Relaxed structures from a DFT study of these cases:
- an O vacancy with added H near the interface of amorphous SiO2 on amorphous InGaZnO4
- an O vacancy near the interface of amorphous SiO2 on amorphous InGaZnO4

They can include metastable forms and reference structures, such as a clean host or a free molecule. Learned potentials proposed many of the starting structures, and made any amorphous part.

A periodic cell (Ga20HIn20O149Si35Zn20, charge +3), relaxed in r2SCAN:
245
Lattice="11 0 0 0 11 0 0 0 26.3236" pbc="T T T"
Si 8.892 9.767 0.104
O 8.149 0.243 0.249
O 5.805 1.801 0.288
O 0.969 7.577 0.295
O 5.044 7.607 0.281
O 4.587 10.097 0.311
In 4.591 5.636 0.387
O 7.584 8.813 0.411
H 4.686 9.063 0.451
Zn 8.825 1.961 0.665
Ga 6.258 0.152 0.765
Zn 0.053 5.843 0.771
O 1.816 10.4 0.923
O 2.44 2.515 1.133
O 9.072 5.961 1.083
O 9.923 9.364 1.274
Ga 0.724 8.844 1.887
In 8.627 7.649 2.055
O 8.791 3.078 2.154
O 0.677 4.71 2.219
In 1.86 0.991 2.436
O 4.195 5.187 2.364
O 6.228 10.82 2.508
Zn 2.5 4.056 2.742
O 2.293 8.247 2.81
Ga 10.399 3.539 2.93
O 10.601 7.489 3.035
O 5.873 2.798 3.126
O 0.166 1.914 3.208
Zn 5.025 9.456 3.239
O 3.493 10.767 3.238
O 0.659 10.243 3.276
Zn 3.46 6.865 3.474
Zn 7.697 2.403 3.616
Ga 5.511 4.53 3.634
O 2.947 2.443 3.746
O 7.962 8.547 3.777
O 6.984 5.598 3.901
In 4.872 1.216 4.006
Zn 0.455 5.939 4.017
Ga 2.231 9.659 4.095
Zn 7.398 10.347 4.144
O 4.959 7.837 4.176
O 8.527 0.829 4.447
O 2.333 5.549 4.367
O 10.141 4.435 4.553
In 10.66 0.575 4.775
In 9.816 8.248 4.877
Zn 6.7 7.305 4.957
O 5.671 10.489 5.027
O 4.75 4.568 5.344
O 1.78 0.496 5.435
In 8.223 4.911 5.52
Ga 2.587 2.126 5.553
O 7.233 3.055 5.566
O 2.699 8.913 5.681
O 0.202 6.908 5.946
O 8.564 6.935 5.91
O 10.72 9.757 5.858
O 4.394 1.9 5.987
Ga 3.09 5.029 6.025
Zn 4.762 9.076 6.114
O 10.247 1.84 6.42
O 1.868 3.608 6.403
Zn 10.864 3.678 6.393
In 8.113 1.373 6.586
Ga 1.738 7.635 6.616
Ga 5.566 3.464 6.71
O 6.163 7.878 6.921
O 8.183 10.354 7.096
O 2.944 6.398 7.196
O 9.458 4.753 7.301
In 1.972 10.5 7.308
O 6.679 4.868 7.529
Ga 9.969 6.596 7.469
O 6.207 1.723 7.678
Zn 10.025 9.83 7.705
O 4.148 10.121 7.675
Ga 4.533 0.923 7.758
Ga 7.492 8.812 7.837
O 4.103 3.943 7.934
O 2.729 1.386 7.98
O 1.515 8.62 8.179
O 9.201 8.105 8.256
Zn 5.69 6.517 8.361
Zn 10.467 1.704 8.539
O 8.575 2.237 8.525
Ga 2.44 3.137 8.454
O 0.315 10.981 8.534
Ga 7.959 4.021 8.651
O 0.391 6.161 8.68
O 0.598 3.296 8.818
In 2.293 6.942 9.376
O 4.338 7.595 9.392
Ga 6.724 1.484 9.514
O 6.858 9.22 9.527
O 4.946 0.725 9.729
Ga 10.778 4.733 9.66
In 4.745 9.573 9.813
O 6.631 3.331 9.922
Zn 4.833 4.08 9.876
O 8.949 4.971 9.899
Zn 0.892 9.681 10.088
O 3.13 3.022 10.241
O 6.297 6.127 10.366
O 3.462 5.548 10.548
O 2.82 10.138 10.749
O 7.648 0.719 10.869
In 8.347 9.668 10.941
O 10.285 10.403 10.891
O 1.384 8.004 11.034
In 3.117 1.142 11.057
Ga 7.934 5.879 11.212
O 0.529 5.032 11.314
Ga 4.781 6.71 11.283
O 9.778 2.563 11.415
Zn 2.329 4.251 11.518
O 8.97 7.336 11.648
Ga 10.576 0.954 11.896
In 7.765 2.647 11.881
O 4.804 8.522 11.93
O 1.273 1.67 12
O 5.698 2.519 12.295
In 0.159 6.948 12.354
Zn 10.566 3.9 12.623
O 7.635 4.664 12.564
In 2.718 8.951 12.706
O 7.628 9.517 12.873
O 4.6 5.728 13.003
O 3.598 1.138 13.103
O 2.229 6.898 13.315
O 2.479 4.193 13.443
O 9.927 0.103 13.454
Si 5.13 1.547 13.504
Zn 8.551 7.912 13.548
Ga 5.801 9.203 13.457
O 5.951 0.148 13.599
O 10.344 5.55 13.709
O 10.44 8.437 13.683
O 1.392 10.209 13.687
Si 3.148 5.656 13.831
Zn 7.916 0.215 13.926
In 5.983 4.238 13.88
O 8.233 2.158 14.048
In 1.907 2.08 14.052
O 10.867 2.736 14.129
Si 10.874 9.931 14.132
O 6.624 7.687 14.264
O 4.117 9.221 14.409
O 5.172 2.532 14.752
Si 9.495 2.62 14.998
Si 9.815 5.531 15.242
O 3.469 5.724 15.407
O 8.674 6.71 15.36
O 6.407 5.293 15.521
Si 7.016 6.744 15.539
O 9.149 4.099 15.57
O 10.479 10.082 15.711
O 1.973 2.015 16.048
Si 4.084 9.689 15.982
O 9.781 1.622 16.235
O 5.444 10.537 16.208
O 0.014 5.819 16.28
O 7.957 10.847 16.252
O 2.806 10.562 16.381
Si 9.564 0.067 16.601
O 4.42 3.731 16.859
Si 3.656 5.124 16.9
O 6.647 7.486 16.918
O 4.168 8.429 16.974
Si 6.581 0.202 17.111
Si 2.476 0.97 17.141
O 6.329 1.785 17.309
O 2.186 4.915 17.548
Si 0.677 5.448 17.694
Si 5.253 7.512 17.74
Si 4.979 2.567 17.798
O 4.518 6.091 17.876
O 3.804 1.464 17.956
O 9.864 10.784 18.148
O 1.361 0.671 18.289
O 10.801 4.338 18.484
O 0.701 6.791 18.599
O 6.684 10.522 18.577
Si 10.977 0.512 19.08
O 5.366 3.299 19.204
O 5.716 8.109 19.175
O 10.345 1.939 19.484
O 2.724 8.197 19.602
Si 5.965 9.625 19.695
Si 10.656 3.464 19.817
Si 1.469 7.221 19.928
O 4.473 10.18 20.076
O 0.154 10.664 20.436
Si 4.993 3.983 20.588
O 5.128 5.608 20.71
Si 3.477 9.093 20.727
O 0.963 3.525 20.772
O 9.474 4.048 20.776
O 2.047 5.939 20.755
O 0.472 8.068 20.881
O 3.472 3.655 20.997
O 6.816 9.57 21.065
Si 2.125 4.438 21.349
Si 0.747 9.569 21.439
O 4.362 8.075 21.642
O 2.344 9.794 21.646
O 5.969 3.393 21.718
Si 5.11 6.686 21.895
O 6.287 0.799 22.328
Si 9.232 3.783 22.334
O 6.644 6.932 22.36
Si 6.915 10.316 22.492
O 8.248 2.544 22.6
Si 6.657 2.317 22.661
O 8.505 10.44 22.802
O 0.018 9.672 22.882
O 2.121 4.673 23
O 8.583 5.146 22.97
O 9.058 7.84 22.976
Si 8.009 6.635 23.145
O 10.562 3.484 23.212
O 4.301 6.138 23.248
Si 9.533 9.355 23.375
Si 2.761 5.95 23.718
O 1.704 7.213 23.786
O 6.204 9.607 23.767
O 6.183 2.658 24.17
O 7.568 6.584 24.737
Si 10.816 3.626 24.798
O 9.545 9.497 24.998
In 6.299 8.186 25.14
O 1.198 2.85 25.175
O 10.727 5.16 25.299
O 2.755 9.026 25.263
O 2.99 0.846 25.421
O 2.898 6.11 25.44
Si 1.973 7.612 25.357
O 9.405 3.061 25.542
O 3.91 3.341 25.486
Si 5.532 2.974 25.575
In 8.373 4.951 25.798
Si 2.591 2.384 25.867
O 6.208 4.396 26.117
Si 2.968 10.385 26.123

A periodic cell (Ga20HIn20O149Si35Zn20, charge +3), relaxed in r2SCAN:
245
Lattice="11 0 0 0 11 0 0 0 26.3236" pbc="T T T"
O 6.333 2.135 0.236
Si 8.983 9.842 0.163
O 8.291 0.328 0.318
O 7.697 8.871 0.42
Zn 8.682 2.222 0.512
In 4.601 5.827 0.57
Ga 6.381 0.409 0.813
O 5.123 7.775 0.818
O 2.279 10.493 0.844
Zn 10.932 5.49 0.866
O 9.065 6.025 0.865
O 2.342 2.517 1.139
O 10.021 9.305 1.291
In 8.597 7.609 1.99
Ga 0.656 8.675 2.096
O 8.828 3.002 2.22
In 1.967 0.88 2.398
O 0.659 4.604 2.35
O 4.181 5.085 2.432
Zn 4.909 9.102 2.464
O 6.191 10.719 2.454
O 2.315 8.088 2.736
Zn 2.523 3.944 2.754
Ga 10.418 3.353 3.04
O 10.577 7.343 3.019
O 5.871 2.619 3.119
O 0.772 10.156 3.243
O 3.613 10.574 3.23
O 0.289 1.794 3.296
Zn 7.713 2.258 3.615
Ga 5.503 4.347 3.647
O 3.017 2.302 3.706
Zn 3.499 6.777 3.664
O 7.965 8.429 3.732
O 6.934 5.477 3.897
Zn 7.337 10.215 4.032
In 4.937 0.999 4.065
Zn 0.456 5.772 4.13
O 4.987 7.928 4.052
Ga 2.344 9.542 4.076
O 8.554 0.665 4.395
O 2.353 5.457 4.465
O 10.123 4.292 4.624
In 10.671 0.438 4.786
Zn 6.646 7.213 4.896
In 9.755 8.104 4.896
O 4.739 4.428 5.349
O 5.914 10.58 5.261
O 1.813 0.345 5.442
Ga 2.565 2.009 5.482
O 7.215 2.918 5.547
In 8.173 4.789 5.525
O 2.743 8.729 5.631
O 10.718 9.607 5.815
O 0.173 6.783 5.944
O 8.506 6.808 5.89
O 4.333 1.78 6.008
Zn 4.841 9.088 5.992
Ga 3.107 4.858 6.139
O 10.192 1.677 6.431
O 1.823 3.442 6.391
In 8.032 1.188 6.537
Zn 10.812 3.51 6.457
Ga 1.74 7.505 6.583
Ga 5.55 3.334 6.711
O 6.143 7.8 6.892
O 2.919 6.283 7.239
O 8.235 10.247 7.197
O 9.406 4.634 7.312
In 1.989 10.381 7.326
O 6.635 4.765 7.513
Ga 9.956 6.455 7.485
O 4.147 10.014 7.638
O 6.162 1.655 7.675
Zn 10.065 9.66 7.699
Ga 4.508 0.818 7.757
Ga 7.479 8.701 7.839
O 4.02 3.855 7.884
O 2.712 1.237 8.107
O 1.464 8.502 8.123
O 9.182 7.96 8.239
Zn 5.644 6.465 8.34
Zn 10.386 1.548 8.534
O 8.51 2.127 8.509
Ga 2.377 3.003 8.45
O 0.307 10.858 8.532
Ga 7.929 3.933 8.637
O 0.374 6.018 8.679
O 0.528 3.165 8.805
In 2.246 6.872 9.376
O 4.297 7.535 9.402
Ga 6.719 1.422 9.499
O 6.843 9.12 9.532
O 4.947 0.635 9.732
Ga 10.741 4.609 9.682
In 4.732 9.503 9.813
O 6.585 3.27 9.907
Zn 4.787 4.027 9.86
O 8.91 4.897 9.894
Zn 0.851 9.655 10.12
O 3.091 2.977 10.234
O 6.262 6.074 10.352
O 3.438 5.49 10.552
O 2.789 10.078 10.757
O 7.612 0.68 10.892
In 8.308 9.639 10.945
O 10.239 10.395 10.896
In 3.086 1.087 11.025
O 1.323 7.962 11.008
Ga 7.902 5.836 11.192
O 0.497 4.982 11.32
Ga 4.75 6.665 11.28
O 9.736 2.548 11.415
Zn 2.302 4.206 11.526
O 8.937 7.289 11.654
Ga 10.532 0.94 11.907
In 7.717 2.623 11.871
O 4.773 8.48 11.939
O 1.24 1.629 11.982
O 5.656 2.514 12.295
In 0.113 6.925 12.35
Zn 10.504 3.897 12.632
O 7.607 4.639 12.565
In 2.684 8.93 12.714
O 7.593 9.482 12.877
O 4.568 5.709 13.018
O 3.561 1.112 13.08
O 2.192 6.881 13.288
O 9.891 0.084 13.469
Si 5.089 1.525 13.491
O 2.45 4.178 13.453
Ga 5.76 9.183 13.462
O 5.916 0.129 13.573
Zn 8.509 7.88 13.553
O 10.335 5.541 13.737
O 10.398 8.417 13.697
O 1.353 10.181 13.704
Si 3.109 5.647 13.833
Zn 7.88 0.191 13.914
In 5.95 4.212 13.887
In 1.871 2.059 14.023
O 8.189 2.138 14.04
O 10.823 2.714 14.11
Si 10.834 9.909 14.154
O 6.575 7.684 14.296
O 4.073 9.223 14.422
O 5.128 2.501 14.748
Si 9.453 2.608 14.981
Si 9.776 5.518 15.259
O 3.386 5.77 15.416
O 8.63 6.693 15.359
O 6.359 5.281 15.526
O 9.102 4.084 15.556
Si 6.973 6.729 15.556
O 10.439 10.078 15.738
O 1.921 2.011 16.017
Si 4.044 9.713 15.991
O 9.755 1.631 16.228
O 5.395 10.586 16.183
O 7.924 10.865 16.244
O 10.94 5.798 16.337
O 2.75 10.558 16.413
Si 9.528 0.085 16.611
O 4.351 3.767 16.811
Si 3.594 5.164 16.905
O 6.631 7.46 16.95
O 4.175 8.474 17.004
Si 6.54 0.244 17.081
Si 2.419 0.99 17.132
O 6.288 1.828 17.267
O 2.134 4.931 17.579
Si 4.924 2.598 17.737
Si 0.629 5.477 17.749
Si 5.239 7.537 17.77
O 3.762 1.487 17.917
O 4.465 6.13 17.881
O 9.813 10.877 18.177
O 1.299 0.769 18.297
O 6.652 10.571 18.548
O 10.756 4.424 18.623
O 0.692 6.855 18.598
Si 10.925 0.607 19.111
O 5.292 3.332 19.139
O 5.725 8.162 19.199
O 10.3 2.024 19.595
O 2.713 8.253 19.595
Si 5.971 9.694 19.701
Si 1.463 7.274 19.928
Si 10.6 3.551 19.958
O 4.475 10.233 20.087
O 0.131 10.722 20.444
Si 4.977 4.012 20.533
O 5.11 5.635 20.613
O 2.044 5.984 20.747
Si 3.475 9.141 20.72
O 0.924 3.599 20.895
O 9.414 4.166 20.927
O 0.469 8.121 20.888
O 3.471 3.694 21.022
O 6.855 9.749 21.055
Si 2.137 4.501 21.385
Si 0.744 9.627 21.432
O 6.039 3.402 21.579
O 4.358 8.1 21.612
O 2.342 9.851 21.634
Si 5.173 6.732 21.779
O 6.744 6.977 22.076
O 6.314 0.891 22.508
Si 9.177 3.982 22.5
Si 6.922 10.387 22.541
Si 6.608 2.448 22.712
O 8.193 2.758 22.853
O 0.033 9.732 22.889
O 8.505 10.549 22.926
O 2.204 4.784 23.036
O 9.045 7.957 23.078
O 4.47 6.129 23.166
Si 7.857 6.883 23.202
O 10.566 3.745 23.282
O 8.511 5.338 23.254
Si 9.558 9.462 23.439
O 1.998 7.412 23.591
Si 2.939 6.059 23.659
O 6.23 9.478 23.671
O 5.919 2.933 24.096
O 7.217 6.908 24.712
Si 10.963 3.856 24.84
O 1.236 2.879 25.126
Si 2.271 7.891 25.118
O 3.19 9.206 25.116
O 9.726 9.581 25.074
O 3.155 1.051 25.289
O 0.253 5.346 25.351
O 3.11 6.407 25.386
In 6.01 8.606 25.456
Si 5.564 3.198 25.613
O 9.498 3.475 25.628
In 8.177 5.206 25.563
O 3.941 3.494 25.737
H 0.229 8.461 25.793
Si 2.611 2.473 25.885
Si 3.366 10.598 26.007
O 6.178 4.657 26.095
O 1.011 8.013 26.181
O 5.002 10.472 26.293

A periodic cell (Ga20HIn20O149Si35Zn20, charge -1), relaxed in r2SCAN:
245
Lattice="11 0 0 0 11 0 0 0 26.3236" pbc="T T T"
O 6.28 4.612 0.136
O 7.641 10.147 0.077
Si 9.271 10.051 0.238
O 6.771 1.919 0.389
O 1.142 7.476 0.537
Zn 8.755 2.048 0.634
O 1.64 2.523 0.616
O 4.308 2.889 0.571
O 9.898 0.485 0.727
Zn 0.133 5.721 0.706
Ga 6.253 0.189 0.759
In 4.816 6.347 0.756
O 2.066 10.471 0.873
O 9.193 5.963 1.177
O 9.712 8.908 1.303
O 6.231 7.758 1.64
In 0.842 0.856 1.678
Zn 2.964 3.563 1.849
Ga 0.518 8.474 2.107
O 8.951 3.157 2.2
O 0.882 4.759 2.268
In 8.272 7.416 2.253
O 4.253 5.298 2.543
O 6.315 10.897 2.555
Zn 5.241 9.088 2.777
Ga 10.562 3.623 2.929
O 2.173 8.124 2.974
O 0.573 10.181 3.12
O 6.008 2.853 3.177
O 10.485 7.32 3.24
O 3.823 10.392 3.188
O 0.289 1.982 3.313
O 3.105 2.377 3.353
Zn 7.807 2.387 3.562
Ga 5.591 4.576 3.648
Zn 3.506 6.858 3.615
In 4.862 1.142 3.674
O 7.129 5.646 3.894
Ga 2.294 9.766 3.931
Zn 0.676 5.91 3.987
O 7.968 8.598 3.992
O 5.019 7.89 4.349
Zn 7.291 10.368 4.281
O 8.555 0.815 4.462
O 10.298 4.456 4.603
In 10.714 0.564 4.748
O 2.342 6.07 4.95
In 9.824 8.229 4.996
Ga 2.602 2.201 5.09
Zn 6.734 7.267 5.079
O 1.889 0.505 5.247
O 4.875 4.717 5.389
O 5.707 10.79 5.377
In 8.395 4.915 5.481
O 7.329 3.114 5.642
O 2.64 8.989 5.634
O 4.428 2.063 5.684
O 10.771 9.802 5.867
Zn 4.753 9 5.951
O 8.569 6.906 6.069
O 0.165 6.983 6.144
O 1.952 3.528 6.224
Ga 3.23 4.982 6.237
O 10.29 1.835 6.394
Zn 10.967 3.663 6.393
Ga 1.893 7.502 6.458
In 8.138 1.352 6.564
Ga 5.639 3.469 6.637
Ga 4.765 0.676 6.938
O 6.195 7.846 6.994
O 8.259 10.341 7.14
In 2.032 10.457 7.177
O 9.518 4.723 7.369
O 3.048 6.39 7.407
Ga 10.018 6.602 7.584
O 4.292 10.002 7.6
O 6.171 1.648 7.664
O 6.656 4.834 7.654
Zn 10.113 9.816 7.717
O 3.028 1.199 7.829
O 4.086 3.906 7.829
Ga 7.543 8.788 7.826
O 1.615 8.595 8.167
Ga 2.557 2.87 8.33
Zn 10.497 1.667 8.441
Zn 5.743 6.523 8.405
O 9.247 8.135 8.379
O 8.608 2.193 8.499
O 0.429 10.995 8.496
Ga 8.007 3.963 8.622
O 0.716 3.219 8.71
O 0.391 6.136 8.824
In 2.347 6.912 9.363
Ga 6.623 1.381 9.515
O 4.405 7.576 9.521
O 6.879 9.199 9.504
Ga 10.861 4.6 9.64
In 4.746 9.585 9.692
Zn 4.85 4.04 9.761
O 6.63 3.244 9.916
O 9.013 4.788 9.973
Zn 1.014 9.592 9.967
O 5.052 0.584 10.088
O 3.179 2.914 10.165
O 6.393 6.128 10.413
O 3.58 5.468 10.551
O 7.765 0.706 10.817
In 8.424 9.625 10.802
O 2.836 10.069 10.793
O 10.392 10.286 10.846
In 3.247 1.066 11.086
O 1.458 7.923 11.067
Ga 8.021 5.817 11.208
O 0.628 4.9 11.308
Ga 4.849 6.688 11.295
O 9.884 2.46 11.407
Zn 2.446 4.169 11.473
O 9.069 7.253 11.641
Ga 10.691 0.843 11.822
In 7.84 2.657 11.753
O 1.374 1.571 12.027
O 4.818 8.444 12.054
In 0.207 6.851 12.315
O 5.819 2.502 12.394
Zn 10.674 3.784 12.6
O 7.703 4.618 12.575
In 2.758 8.879 12.71
O 7.642 9.445 12.726
O 4.667 5.693 13.063
O 3.702 1.116 13.168
O 10.021 0.018 13.4
O 2.565 4.131 13.432
O 2.266 6.824 13.372
Zn 8.586 7.896 13.493
Ga 5.839 9.186 13.48
O 6.047 0.115 13.641
Zn 8.012 0.199 13.575
Si 5.231 1.527 13.585
O 10.327 5.452 13.634
O 10.477 8.343 13.682
O 1.448 10.09 13.794
In 6.07 4.207 13.895
Si 3.21 5.594 13.866
In 1.999 2.049 14.05
O 8.328 2.083 13.978
Si 10.904 9.834 14.144
O 10.96 2.679 14.156
O 6.765 7.799 14.415
O 4.189 9.217 14.51
O 5.261 2.518 14.838
Si 9.556 2.527 14.962
Si 9.846 5.434 15.175
O 8.744 6.624 15.4
O 9.181 4.006 15.539
O 6.417 5.332 15.523
O 3.497 5.644 15.463
Si 7.102 6.745 15.619
O 10.384 9.976 15.695
O 2.149 2.05 16.047
O 0.121 5.71 16.119
Si 4.178 9.752 16.05
O 9.826 1.522 16.196
O 5.442 10.745 16.226
O 2.851 10.552 16.476
O 7.953 10.816 16.518
Si 9.566 10.993 16.645
Si 3.672 5.173 17.005
O 4.461 3.789 17.088
O 6.778 7.41 17.06
O 4.395 8.567 17.121
Si 6.562 0.283 17.233
Si 2.576 1.006 17.168
O 6.398 1.878 17.485
O 2.175 5.03 17.634
Si 0.659 5.586 17.622
O 4.535 6.186 17.946
Si 5.387 7.551 17.881
O 3.881 1.458 18.042
Si 5.026 2.604 17.998
O 10.027 10.736 18.168
O 1.429 0.799 18.288
O 0.656 7.087 18.252
O 10.665 4.64 18.492
O 6.446 10.58 18.684
Si 0.017 0.697 19.023
O 10.254 2.108 19.095
O 5.851 8.113 19.349
O 5.339 3.224 19.479
Si 10.381 3.586 19.686
Si 1.192 7.477 19.713
O 2.669 8.158 19.656
Si 5.959 9.65 19.889
O 3.075 4.181 20.402
O 4.465 9.973 20.441
O 0.237 0.137 20.52
O 9.026 3.894 20.522
O 0.207 8.523 20.453
O 1.274 6.135 20.593
O 0.609 3.608 20.735
Si 4.646 4.011 20.698
Si 3.372 8.89 20.93
O 5.24 5.503 20.971
Si 1.726 4.687 21.114
O 6.956 9.946 21.141
Si 0.625 9.814 21.348
O 2.208 9.71 21.7
O 4.011 7.739 21.881
O 4.806 3.186 22.083
Si 8.756 4.283 22.066
O 8.717 5.896 22.125
Si 4.995 6.499 22.229
O 6.472 1.307 22.408
Si 6.965 10.794 22.521
O 7.324 3.763 22.62
O 6.416 7.13 22.644
O 1.893 4.822 22.705
O 10.864 9.827 22.753
Si 6.093 2.774 22.969
O 9.936 3.732 23.014
O 8.717 8.318 23.043
Si 7.959 6.901 23.124
O 8.451 10.844 23.148
O 4.32 5.63 23.452
Si 9.48 9.646 23.525
O 5.91 10.072 23.572
Si 2.845 5.114 23.963
H 5.342 10.69 24.051
O 5.726 2.817 24.536
O 0.592 2.429 24.573
Si 10.391 3.526 24.56
O 7.906 6.451 24.65
O 2.846 3.73 24.821
O 2.272 6.383 24.808
O 2.73 0.898 25.083
O 9.832 9.649 25.093
O 8.998 3.053 25.33
O 10.698 4.913 25.323
Si 2.038 2.384 25.361
In 6.194 8.387 25.374
O 2.916 8.979 25.358
In 8.327 4.984 25.971
Si 2.528 7.497 25.971
Si 3.102 10.54 25.986
Si 5.696 3.085 26.173
O 4.724 10.593 26.251

A periodic cell (Ga20HIn20O149Si35Zn20, charge -1), relaxed in r2SCAN:
245
Lattice="11 0 0 0 11 0 0 0 26.3236" pbc="T T T"
O 6.285 4.601 0.123
O 7.531 9.984 0.177
Si 9.17 9.952 0.242
O 4.559 10.453 0.156
O 6.66 1.875 0.371
Zn 8.642 2.014 0.63
O 1.553 2.392 0.582
O 4.247 2.993 0.61
In 4.884 6.374 0.588
O 1.139 7.39 0.556
Ga 6.167 0.132 0.711
O 9.744 0.42 0.717
Zn 0.155 5.656 0.653
O 1.819 10.29 0.79
H 6.671 8.444 0.98
O 9.245 5.868 1.202
O 9.732 8.854 1.305
In 0.673 0.758 1.615
O 6.38 7.846 1.696
Zn 2.765 3.514 1.792
Ga 0.598 8.505 2.053
O 8.989 3.123 2.176
O 0.967 4.698 2.219
In 8.466 7.308 2.389
O 4.469 5.541 2.504
O 6.297 10.953 2.549
Ga 10.601 3.604 2.894
O 2.26 8.239 2.935
Zn 5.17 9.286 2.894
O 6.093 2.965 3.153
O 10.591 7.326 3.249
O 0.533 10.178 3.164
O 3.749 10.602 3.159
O 0.333 1.962 3.26
O 3.185 2.604 3.414
Zn 3.572 6.947 3.549
In 4.896 1.296 3.626
Zn 7.861 2.44 3.594
Ga 5.677 4.694 3.604
O 7.26 5.755 3.866
Ga 2.291 9.864 3.94
Zn 0.758 5.89 3.97
O 8.082 8.656 4.002
Zn 7.331 10.412 4.243
O 5.095 7.993 4.328
O 8.594 0.853 4.479
O 10.363 4.472 4.561
In 10.754 0.62 4.764
O 2.426 6.133 4.898
In 9.943 8.3 5
Ga 2.662 2.268 5.114
Zn 6.822 7.364 5.078
O 1.923 0.582 5.245
O 5.738 10.832 5.344
O 4.978 4.807 5.365
In 8.473 4.975 5.49
O 7.404 3.175 5.63
O 2.693 9.059 5.617
O 4.506 2.134 5.671
O 10.848 9.87 5.915
Zn 4.806 9.05 5.968
O 0.246 7.019 6.137
O 8.66 6.97 6.066
O 2.021 3.612 6.235
Ga 3.315 5.057 6.192
O 10.345 1.899 6.394
Zn 0.036 3.72 6.403
Ga 1.962 7.566 6.445
In 8.193 1.399 6.573
Ga 5.705 3.535 6.613
Ga 4.828 0.723 6.908
O 6.258 7.889 6.981
O 8.314 10.394 7.173
In 2.079 10.516 7.177
O 9.595 4.777 7.359
O 3.117 6.451 7.377
O 6.735 4.886 7.638
Ga 10.085 6.659 7.578
O 4.341 10.058 7.598
O 6.235 1.683 7.651
O 3.084 1.27 7.774
O 4.164 3.971 7.813
Ga 7.602 8.829 7.829
Zn 10.164 9.878 7.759
O 1.674 8.644 8.157
Ga 2.622 2.939 8.304
Zn 10.559 1.722 8.448
Zn 5.795 6.562 8.398
O 9.307 8.181 8.388
O 0.498 0.057 8.514
O 8.674 2.243 8.497
Ga 8.053 3.997 8.627
O 0.775 3.276 8.696
O 0.447 6.184 8.821
In 2.396 6.953 9.348
Ga 6.654 1.405 9.508
O 4.451 7.605 9.507
O 6.914 9.199 9.506
Ga 10.904 4.647 9.628
In 4.786 9.613 9.692
Zn 4.901 4.083 9.76
O 6.675 3.269 9.906
O 9.056 4.839 9.959
Zn 1.059 9.621 9.97
O 5.079 0.616 10.068
O 3.227 2.95 10.144
O 6.41 6.128 10.41
O 3.602 5.502 10.538
O 7.794 0.716 10.802
In 8.455 9.622 10.812
O 2.875 10.096 10.787
O 10.416 10.304 10.818
In 3.272 1.099 11.067
O 1.491 7.949 11.063
Ga 8.044 5.833 11.207
O 0.654 4.923 11.304
Ga 4.872 6.708 11.294
O 9.905 2.484 11.389
Zn 2.474 4.193 11.457
O 9.083 7.277 11.636
Ga 10.709 0.863 11.796
In 7.862 2.663 11.755
O 1.392 1.594 11.999
O 4.839 8.459 12.047
In 0.234 6.868 12.308
O 5.835 2.509 12.378
Zn 10.7 3.799 12.592
O 7.72 4.63 12.566
In 2.777 8.899 12.71
O 7.658 9.45 12.73
O 3.715 1.129 13.15
O 4.675 5.701 13.056
O 10.032 0.033 13.365
O 2.573 4.138 13.414
O 2.28 6.835 13.367
Zn 8.602 7.9 13.502
Ga 5.849 9.195 13.483
O 6.055 0.121 13.63
Zn 8.022 0.203 13.568
Si 5.243 1.536 13.572
O 10.34 5.467 13.623
O 10.496 8.359 13.661
O 1.455 10.118 13.78
In 6.082 4.216 13.884
Si 3.217 5.599 13.86
In 2.005 2.048 14.034
O 8.334 2.086 13.958
O 10.964 2.68 14.146
Si 10.91 9.854 14.122
O 6.767 7.807 14.414
O 4.186 9.22 14.497
O 5.272 2.528 14.823
Si 9.559 2.527 14.95
Si 9.847 5.436 15.162
O 8.745 6.63 15.383
O 9.175 4.008 15.514
O 6.421 5.337 15.515
O 3.493 5.634 15.458
Si 7.101 6.751 15.617
O 10.359 9.984 15.661
O 2.139 2.03 16.029
Si 4.166 9.74 16.045
O 0.111 5.698 16.119
O 9.807 1.516 16.184
O 5.428 10.735 16.215
O 2.832 10.531 16.469
O 7.935 10.807 16.531
Si 9.548 10.985 16.636
Si 3.659 5.16 17.002
O 4.443 3.772 17.08
O 6.771 7.407 17.059
O 4.382 8.545 17.102
Si 6.538 0.263 17.245
Si 2.555 0.988 17.157
O 6.377 1.86 17.487
O 2.162 5.022 17.629
Si 0.635 5.552 17.628
O 4.53 6.167 17.936
Si 5.375 7.538 17.878
O 3.86 1.438 18.029
Si 5.002 2.584 17.992
O 10.028 10.693 18.145
O 1.404 0.796 18.273
O 0.598 7.042 18.28
O 10.649 4.575 18.473
O 6.386 10.554 18.685
Si 0.001 0.655 19.018
O 10.204 2.049 19.092
O 5.819 8.09 19.349
O 5.3 3.196 19.477
Si 10.341 3.529 19.673
Si 1.124 7.425 19.748
O 2.611 8.082 19.697
Si 5.906 9.629 19.906
O 3.037 4.178 20.399
O 4.389 9.92 20.425
O 0.237 0.085 20.507
O 8.986 3.852 20.503
O 0.144 8.476 20.486
O 1.181 6.075 20.62
O 0.575 3.532 20.715
Si 4.603 3.964 20.703
O 5.225 5.449 20.982
Si 3.322 8.836 20.954
Si 1.669 4.629 21.11
O 6.877 9.92 21.158
Si 0.573 9.771 21.373
O 2.152 9.635 21.739
O 3.983 7.686 21.905
O 4.734 3.129 22.079
Si 8.678 4.201 22.051
O 8.622 5.814 22.129
Si 4.941 6.422 22.239
O 6.358 1.214 22.46
O 7.256 3.659 22.594
Si 6.82 10.68 22.615
O 1.817 4.736 22.704
O 6.346 7.052 22.741
O 10.791 9.825 22.766
Si 6.01 2.685 22.977
O 9.867 3.657 22.997
O 8.691 8.255 22.982
Si 7.936 6.848 23.145
O 8.356 10.793 23.165
O 4.241 5.548 23.448
Si 9.389 9.608 23.511
O 5.833 9.958 23.628
Si 2.775 4.999 23.96
O 0.499 2.303 24.547
O 5.635 2.841 24.541
Si 10.319 3.426 24.537
O 7.927 6.448 24.68
O 2.762 3.595 24.788
O 2.213 6.25 24.84
In 5.734 8.404 24.902
O 2.662 0.779 25.111
O 9.715 9.57 25.091
Si 1.947 2.257 25.324
O 8.922 2.995 25.32
O 10.668 4.803 25.31
O 2.891 8.86 25.338
In 8.335 4.96 25.962
Si 2.523 7.374 25.988
Si 2.991 10.412 26.009
Si 5.626 3.094 26.17
